Simulation summary

crystal	symmetry	system	theory	remark	result
Zr5AlSn3	P63/mcm	-	r²SCAN	-	phonon-limited resistivity at 300 K 69.0 μΩ cm
Zn3InAlO6	R3m	electrons	r2SCAN + SOC	-	Seebeck coefficient at 900 K (doping 1e+18 per cm³) -474 μV/K; Seebeck coefficient at 900 K (doping 1e+19 per cm³) -279 μV/K; Seebeck coefficient at 900 K (doping 1e+20 per cm³) -110 μV/K
LaInTeO6	P312	-	r²SCAN	-	strongest Raman line 699 cm-1; strongest Raman line percent of area 54; strongest Raman line efficiency 220 ×10⁻⁹ per cm per sr; total Raman efficiency 400 ×10⁻⁹ per cm per sr; mean electronic permittivity 3.69
Sr2PdIrO6	C2/m	at T = 600 K	r²SCAN	-	lattice thermal conductivity (a) 2.3 W/(m K); lattice thermal conductivity (b) 3.0 W/(m K); lattice thermal conductivity (c) 3.9 W/(m K)
ordered Mg0.25Zn0.75Se	P-43m	holes	r2SCAN + SOC	-	highest power factor over relaxation time (300 K) 7.6 ×10¹⁰ W/(m K² s); highest power factor over relaxation time (600 K) 28 ×10¹⁰ W/(m K² s); highest power factor over relaxation time (900 K) 56 ×10¹⁰ W/(m K² s)
ordered ZnSe0.75S0.25	R3m	-	r²SCAN	-	highest mode slope 5.8 cm-1/GPa; highest mode Gruneisen parameter 1.24; least Gruneisen parameter of modes from 50 cm-1 -1.0; bulk modulus 68 GPa
ZrPtAl	P-62m	-	PBEsol + SOC	-	electron phonon coupling lambda 0.62; three lowest branches share of lambda 48 %; superconducting temperature 2.1 K; superconducting temperature anisotropic 2.5 K; superconducting temperature by McMillan's formula 2.4 K; superconducting temperature by Allen and Dynes formula 2.5 K
InSbS4	P2/m	-	r2SCAN + SOC	The undoped crystal's own electrons and holes change the coefficient by 10 μV/K or more up to 10¹⁸ per cm³ at 600 K and up to 10¹⁹ at 900 K, and the second set's often at heavier doping and lower temperature too. Those values, of which some even have their sign reversed, hang on the gap, and on giving electrons and holes the same relaxation time. r2SCAN usually makes a gap too narrow. HSE06 gives these bands a gap of 1.13 eV	undoped conductivity over relaxation time (third, 300 K) 1.3e-05 ×10¹⁸ per Ω m s; undoped conductivity over relaxation time (third, 600 K) 0.010 ×10¹⁸ per Ω m s; undoped conductivity over relaxation time (third, 900 K) 0.13 ×10¹⁸ per Ω m s
BiAs2S4	P1	at T = 300 K	r2SCAN+rVV10	-	frequency below which heat is carried in 100 nm grains (50%) 25 cm-1; frequency below which heat is carried in 100 nm grains (90%) 102 cm-1
LiLaO2	P21/c	at T = 300 K	r²SCAN	-	lattice thermal conductivity within one 100 nm grain (a) 2.1 W/(m K); lattice thermal conductivity within one 100 nm grain (b) 2.0 W/(m K); lattice thermal conductivity within one 100 nm grain (c) 2.2 W/(m K)
erniggliite (Tl2SnAs2S6)	-	-	r2SCAN+rVV10	-	mean on site force constant (Tl) 25 N/m; mean on site force constant (Sn) 165 N/m; mean on site force constant (As) 195 N/m; mean on site force constant (S) 115 N/m
Sr3CrTi2O9	C2/m	-	r2SCAN+U and HSE06	-	strongest infrared line 63 cm-1; strongest infrared line's intensity 8311 km/mol; total infrared intensity 31212 km/mol; highest polar longitudinal frequency 838 cm-1
TiFeIrGa	F-43m	at T = 300 K	r²SCAN	-	median free path (heat carriers) 59 nm; median speed (heat carriers) 2.7 km/s; median lifetime (heat carriers) 18 ps
IrTe2	P-3m1	-	r²SCAN	-	phonon energy below which half of the resistivity at 77 K lies 8.5 meV
BaZn(BO3)F	P-6	-	r²SCAN	-	electron Frohlich coupling 3.06; electron polaron binding 151 meV; electron polaron mass 0.96 m_e; hole Frohlich coupling 6.61; mean longitudinal polar phonon 47 meV
Sr6Co5O15	C2	-	r2SCAN+U and HSE06	-	electronic permittivity 4.80; ionic permittivity 16.4; refractive index 2.19; birefringence 0.544; reflectance below the gap 0.139; electronic polarisability 43.6 Å³ per formula unit